{"formula": "free-standing (100) slab of monoclinic (P21/c) HfO2 with 3 cation layers", "case": "bare", "xc": "r2SCAN+rVV10", "remark": "the same calculation in HSE06 missed its lab check; it may have no barrier to the lower form; only metastable; the k-mesh can miss a band edge", "ionization energy from the bulk VBM at the surface with the higher vacuum level [eV]": 8.08, "bulk-based ionization potential (IP) of the surface with lower E_vac [eV]": 6.95}
{"formula": "a free-standing (011) film of 8 cation layers cut from monoclinic (P21/c) Hf0.5Zr0.5O2", "case": "Hf and Zr in alternate planes, with 3 × (O replaced by 2 F) on each face per 38 Å² cell", "xc": "one-shot HSE06 on r2SCAN+rVV10 orbitals and geometries", "remark": "this method missed its lab check; the k-mesh can miss a band edge", "ionization energy from the bulk VBM at the surface with the higher vacuum level [eV]": 10.41, "bulk-based ionization potential (IP) of the surface with lower E_vac [eV]": 10.34}
{"formula": "freestanding (100)-oriented cubic Fm-3m ZrO2 thin film with a thickness of 5 cation layers", "case": "bare, held to its symmetry", "xc": "one-shot HSE06 on r2SCAN+rVV10 orbitals and geometries", "remark": "this method missed its lab check; keeps its phase only while its symmetry is held; the k-mesh can miss a band edge", "E_vac − E_VBM(bulk) averaged over both surfaces [eV]": 8.61}